Calculated properties

C9H21Bi (Pc) by r2SCAN+rVV10 -> single-crystal elastic constant C44 3.5 GPa, single-crystal elastic constant C55 7.8 GPa, single-crystal elastic constant C66 6.1 GPa, single-crystal elastic constant C15 -0.7 GPa, single-crystal elastic constant C25 -0.7 GPa, single-crystal elastic constant C35 0.2 GPa
Ba2AgZn4Ge3 (P-4m2) by r2SCAN -> single-crystal elastic constant C11 100 GPa, single-crystal elastic constant C12 27.6 GPa, single-crystal elastic constant C13 48.2 GPa, single-crystal elastic constant C33 84.0 GPa, single-crystal elastic constant C44 30.5 GPa, single-crystal elastic constant C66 28.4 GPa
Ti4K4OI12 (Cm) by r2SCAN+U+rVV10 -> single-crystal elastic constant C44 1.5 GPa, single-crystal elastic constant C55 9.8 GPa, single-crystal elastic constant C66 3.0 GPa, single-crystal elastic constant C15 0.8 GPa, single-crystal elastic constant C25 0.0 GPa, single-crystal elastic constant C35 -1.1 GPa
BaSe3 (P-421m) by r2SCAN+rVV10 -> single-crystal elastic constant C11 60.3 GPa, single-crystal elastic constant C12 34.4 GPa, single-crystal elastic constant C13 20.7 GPa, single-crystal elastic constant C33 58.9 GPa, single-crystal elastic constant C44 26.2 GPa, single-crystal elastic constant C66 36.1 GPa
Hf-Ir-Pt compound HfIrPt2 (P4/mmm) by r2SCAN -> single-crystal elastic constant C11 405 GPa, single-crystal elastic constant C12 197 GPa, single-crystal elastic constant C13 201 GPa, single-crystal elastic constant C33 404 GPa, single-crystal elastic constant C44 164 GPa, single-crystal elastic constant C66 153 GPa
strontium iridium bismuth nitride (Sr2IrBiN) (P4/mmm) by r2SCAN+rVV10 -> single-crystal elastic constant C11 88.2 GPa, single-crystal elastic constant C12 23.4 GPa, single-crystal elastic constant C13 42.9 GPa, single-crystal elastic constant C33 357 GPa, single-crystal elastic constant C44 23.1 GPa, single-crystal elastic constant C66 7.2 GPa
Cr-Zn compound CrZn15 (P-6m2) by r2SCAN -> single-crystal elastic constant C11 141 GPa, single-crystal elastic constant C12 65.1 GPa, single-crystal elastic constant C13 73.4 GPa, single-crystal elastic constant C33 143 GPa, single-crystal elastic constant C44 40.0 GPa
Al17O21N3 (P1) by r2SCAN -> single-crystal elastic constant C45 2.9 GPa, single-crystal elastic constant C46 1.3 GPa, single-crystal elastic constant C56 -6.1 GPa
Sc-Co-Al compound Sc4CoAl3 (P4/mmm) by r2SCAN -> single-crystal elastic constant C11 130 GPa, single-crystal elastic constant C12 59.3 GPa, single-crystal elastic constant C13 74.8 GPa, single-crystal elastic constant C33 94.5 GPa, single-crystal elastic constant C44 88.2 GPa, single-crystal elastic constant C66 91.6 GPa
L21 AlZrCu2 by r2SCAN -> single-crystal elastic constant C11 191 GPa, single-crystal elastic constant C12 117 GPa, single-crystal elastic constant C44 72.5 GPa
sodium aurate (Cmcm) by r2SCAN -> single-crystal elastic constant C11 38.3 GPa, single-crystal elastic constant C12 21.0 GPa, single-crystal elastic constant C13 10.6 GPa, single-crystal elastic constant C22 129 GPa, single-crystal elastic constant C23 51.9 GPa, single-crystal elastic constant C33 260 GPa
lanthanum silver selenide (LaAg5Se4) (Immm) by r2SCAN (remark: elastically unstable) -> single-crystal elastic constant C11 91.4 GPa, single-crystal elastic constant C12 54.0 GPa, single-crystal elastic constant C13 37.5 GPa, single-crystal elastic constant C22 89.7 GPa, single-crystal elastic constant C23 39.7 GPa, single-crystal elastic constant C33 74.9 GPa